Calculated properties

| Formula | Symmetry | System | Functional | Remark | Result |
|---|---|---|---|---|---|
| Ba2CaO6Re(100) | I4/m, no. 87 | 11.8 Å thick | HSE06 | - | calculated E_gap 0.00 eV |
| In3Te2 | - | thin (11-20)-oriented layer, with a thickness of about 9 Å | PBEsol | - | E_vac − EF 4.29 eV |
| SnTa2Te6 | C2/m, no. 12 | - | HSE06 | doubtful: it includes the strain energy of another functional's geometry | ΔHf -0.35 eV/atom |
| As2B4PSb | R3m, no. 160 | neutral B_{Sb} center, vs. pure elements, 32 atoms/cell | PBEsol | - | formation energy 0.79 eV |
| As2Ni10PbSi | I4/mmm, no. 139 | - | r²SCAN | - | ΔHf -0.16 eV/atom |
| MoSiTi | Pnma, no. 62 | neutral N_{i} center, periodic cell with 24 atoms | MS-B86bl | - | N(E) within ~0.4 eV of EF 0.529 states/eV per atom |
| SSe3TaW | P3m1, no. 156 | neutral Va_{Ta} center (next to 6 Se), periodic cell with 36 atoms | v2-sregTM | - | N(E) within ~0.4 eV of EF 0.321 states/eV per atom |
| Al2Mo4TaW(11-20) | R-3m, no. 166 | 8.9 Å thick | PBEsol | - | surface energy per unit area 2.52 J/m2 |